Simulation summary

## diamond cubic Si (Fd-3m), Sb on Si's site next to interstitial Si, net spin 0 μB at charge +1 and 1 μB at charge 0, in a metastable form at charge +1 and 0
HSE06 results
generalized coordinate change ΔQ, charge states +1/0: 1.17 amu^½ Å
largest shift in atomic position between the relaxed +1 and 0 charge states: 0.09 angstrom

## monoclinic ZrO₂, substitutional tin on the zirconium site, μ_tot(q = +1) = 1 μB, μ_tot(q = 0) = 0 μB
DD-r2SCAN results
generalized coordinate change ΔQ, charge states +1/0: 2.74 amu^½ Å
largest shift in atomic position between the relaxed +1 and 0 charge states: 0.17 angstrom

## wurtzite AlN (P6₃mc), substitutional gallium on the aluminum site adjacent to a nitrogen monovacancy, μ_tot(q = +1) = 0 μB, μ_tot(q = 0) = 1 μB
HISS results
generalized coordinate change ΔQ, charge states +1/0: 1.97 amu^½ Å
largest shift in atomic position between the relaxed +1 and 0 charge states: 0.17 angstrom

## diamond (C), niobium at a substitutional site, μ_tot(q = +1) = 0 μB, μ_tot(q = 0) = 1 μB
DD-r2SCAN results
generalized coordinate change ΔQ, charge states +1/0: 5.15 amu^½ Å
largest shift in atomic position between the relaxed +1 and 0 charge states: 0.50 angstrom

## CuAu-type In₀.₅Ga₀.₅As, substitutional chromium on the gallium site, μ_tot(q = 0) = 3 μB, μ_tot(q = -1) = 4 μB
r²SCAN results
remark: one charge would lose its carrier to a band
generalized coordinate change ΔQ, charge states 0/-1: 2.85 amu^½ Å
largest shift in atomic position between the relaxed 0 and -1 charge states: 0.13 angstrom

## wurtzite GaN (P6₃mc), substitutional iron on the gallium site adjacent to a nitrogen monovacancy, net magnetization 5 μB (q = +3), 4 μB (q = +2), metastable geometry for q = +3
HSE06 results
remark: one charge would lose its carrier to a band
generalized coordinate change ΔQ, charge states +3/+2: 1.82 amu^½ Å
largest shift in atomic position between the relaxed +3 and +2 charge states: 0.11 angstrom

## zincblende GaAs, gallium antisite on the arsenic site adjacent to an arsenic monovacancy, net magnetization 1 μB (q = -2), 0 μB (q = -3), metastable geometry for q = -2
HSE06 results
remark: one charge is never the lowest (negative U); the same atoms are lower as another defect
generalized coordinate change ΔQ, charge states -2/-3: 2.91 amu^½ Å
largest shift in atomic position between the relaxed -2 and -3 charge states: 0.15 angstrom

## hexagonal La2O3 (P-3m1), Ti on La's site, net spin 1 μB at charge 0 and 0 μB at charge -1, in a metastable form at charge 0
r²SCAN results
remark: the spin is unsure
generalized coordinate change ΔQ, charge states 0/-1: 6.58 amu^½ Å
largest shift in atomic position between the relaxed 0 and -1 charge states: 0.64 angstrom